Simulation summary

Q: What does DFT-PBE give for VO2 (P42/mnm) (on the lattice of NbO2)?
A: The mean distance to the nearest neighbour is 1.944 Å and the mean distance from the V site to its 6 nearest neighbours is 2.037 Å.

Q: What does DFT-PBEsol give for RuCuAl4 (P4/mmm) (+1.5% biaxial strain in the (110) plane, other dimensions held)?
A: The mean distance to the nearest neighbour is 2.540 Å, the shortest distance from Ru to its first shell of neighbours is 2.535 Å and the longest distance from Ru to its first shell of neighbours is 2.736 Å.

Task: estimate the DFT-PBE result for orthorhombic SiO2 (#33) ((001)-plane biaxial strain: +3%, cell clamped out of plane).
Answer: mean distance to the nearest neighbour 1.626 Å, shortest distance from Si to its first shell of neighbours 1.625 Å and longest distance from Si to its first shell of neighbours 1.628 Å

Q: What does DFT-PBEsol give for a 2D form of CuFeCl4 (biaxial strain ε∥ = +0.5%)?
A: The mean distance to the nearest neighbour is 2.376 Å, the height between the outermost atoms is 2.868 Å, the shortest distance from Fe to its first shell of neighbours is 2.397 Å and the longest distance from Fe to its first shell of neighbours is 2.431 Å.

Task: estimate the DFT-PBE result for hexagonal HfWN2 (#187) (-2.4% [0001] uniaxial strain, lateral dimensions fixed).
Answer: mean distance to the nearest neighbour 2.180 Å, shortest distance from N to its first shell of neighbours 2.145 Å and longest distance from N to its first shell of neighbours 2.584 Å

Q: What does DFT-PBE give for ScIn2GaN4 (Cmmm) (+2.25% uniaxial strain along [001], other dimensions held)?
A: The mean distance to the nearest neighbour is 2.230 Å, the shortest distance from N to its first shell of neighbours is 2.143 Å and the longest distance from N to its first shell of neighbours is 2.405 Å.

Q: What does DFT (r2SCAN) give for orthorhombic Ba2SrTi3O9 (#65) (+2.4% [100] uniaxial strain, lateral dimensions fixed)?
A: The mean distance to the nearest neighbour is 2.154 Å, the shortest distance from Ba to its first shell of neighbours is 2.813 Å and the longest distance from Ba to its first shell of neighbours is 2.877 Å.

Q: What does DFT-PBE give for AlBNP (P3m1) (+2% biaxial strain in the (0001) plane, other dimensions held)?
A: The mean distance to the nearest neighbour is 1.795 Å, the shortest distance from P to its first shell of neighbours is 2.015 Å and the longest distance from P to its first shell of neighbours is 2.015 Å.

Q: What does DFT (LDA) give for a 2D form of ZrTe2?
A: The mean distance to the nearest neighbour is 2.859 Å, the height between the outermost atoms is 3.596 Å, the lattice constant a is 3.850 Å and the mean distance from the Zr site to its 6 nearest neighbours is 2.859 Å.

Q: What does DFT-PBE give for orthorhombic TiSiO4 (#65) (in the HfSiO4 lattice)?
A: The mean distance to the nearest neighbour is 1.899 Å and the mean distance from the Ti site to its 6 nearest neighbours is 2.022 Å.

Task: estimate the DFT-PBEsol result for CdGePAs (R3m) (-3% uniaxial strain along [0001], other dimensions held).
Answer: mean distance to the nearest neighbour 2.422 Å, shortest distance from As to its first shell of neighbours 2.354 Å and longest distance from As to its first shell of neighbours 2.508 Å

Q: What does DFT (LDA) give for cubic HfPtGe (#216) (in the TiPtGe lattice)?
A: The mean distance to the nearest neighbour is 2.542 Å and the mean distance from the Hf site to its 4 nearest neighbours is 2.542 Å.

Q: What does DFT-PBEsol give for TeO3 (R-3c) (+2.25% shear strain between [0001] and [11-20])?
A: The mean distance to the nearest neighbour is 1.931 Å, the shortest distance from O to its first shell of neighbours is 1.924 Å and the longest distance from O to its first shell of neighbours is 1.944 Å.

Q: What does rev-vdW-DF2 give for trigonal ZrTi2S6 (#164) (in the ZrSn2S6 lattice)?
A: The mean distance to the nearest neighbour is 2.521 Å and the mean distance from the Ti site to its 6 nearest neighbours is 2.493 Å.

Task: estimate the PBE+D3(BJ) result for trigonal ordered Hf0.5Ti0.5S0.5Se1.5 (#156) (in the HfZrSSe3 lattice).
Answer: mean distance to the nearest neighbour 2.592 Å and mean distance from the Ti site to its 6 nearest neighbours 2.545 Å

Task: estimate the rVV10 result for a sheet of GeSb2Se2Te2 (-0.75% uniaxial strain along a shortest lattice vector).
Answer: mean distance to the nearest neighbour 2.901 Å, height between the outermost atoms 11.05 Å, shortest distance from Se to its first shell of neighbours 2.692 Å, longest distance from Se to its first shell of neighbours 2.869 Å and transverse strain in the plane 0.231 %